Simulation summary

h-BN [P63/mmc], Al on B's site next to a vacancy of N, at the measured lattice, charge +1, atom: B with 2 N at 1.40 to 1.43 Å, 1.5 Å from the defect
functional: PBEsol ΔSCF on r²SCAN geometries
remark: such values missed their lab check, which had only other elements
B 1s core-level binding energy shift from the defect-free crystal: 1.26 eV

wurtzite GaN [P63mc], B on Ga's site next to interstitial Be, charge 0, atom: B with 3 N at 1.44 to 1.52 Å and 1 Be at 2.00 Å, part of the defect
functional: PBEsol ΔSCF on r²SCAN geometries
remark: such values missed their lab check, which had only other elements; less sure, as charge may have moved towards the hole
B 1s BE shift referenced to the boron-on-gallium defect with charge 0: -1.14 eV